At the DFT (r2SCAN) level, potassium bismuth tungstate (KBiW2O8) (space group No. 15) shows an elastic modulus c44 of 42.7 GPa, an elastic modulus c55 of 47.8 GPa, an elastic modulus c66 of 24.4 GPa, an elastic modulus c15 of -1.9 GPa, an elastic modulus c25 of 14.7 GPa and an elastic modulus c35 of 20.3 GPa.

According to r²SCAN+rVV10, strontium silver antimonide (SrAg3Sb2) (space group No. 12) has a volume-specific absorption cross-section σ_abs/V of a small sphere in H₂O (400–700 nm) of 11 μm²/μm³ and a volume-specific absorption cross-section σ_abs/V of a small sphere in H₂O (700–1350 nm) of 5.0 μm²/μm³.

According to DFT (r2SCAN), lanthanum iridium boride (LaIr3B2) (space group No. 191) has a G-modulus of 115 GPa, a Young's modulus E of 299 GPa, a Poisson's ratio (μ) of 0.30, a mass per unit volume of 14.7 g/cm^3, a bulk modulus of 244 GPa and a Ranganathan–Ostoja-Starzewski anisotropy index of 1.2.

According to r²SCAN+U+rVV10, Na5FeCl8 (space group Cmmm) has an occupation n_3d per Fe atom of 5.7, a normalized first moment of the occupied Fe 3d projected density of states about the VBM of -5.70 eV, an occupation n_3p per Cl atom of 5.7 and a normalized first moment of the occupied Cl 3p projected density of states about the VBM of -1.19 eV.

At the DFT (r2SCAN) level, intermetallic BaMg11Pd (space group No. 12) shows an elastic modulus c46 of 1.9 GPa.

According to r²SCAN+rVV10, lanthanum yttrium scandium telluride (LaYScTe3) (space group No. 11) has an atomic volume of 30.5 Å3/atom.

According to DFT (r2SCAN), praseodymium ruthenium germanide (Pr2Ru3Ge5) (space group No. 72) has an average Bader charge of Pr of 1.56 e, an average Bader charge of Ru of -0.67 e and an average Bader charge of Ge of -0.22 e.

According to hybrid DFT (HSE06), RbHg2InTe4 (space group I222) has a calculated E_gap of 1.94 eV.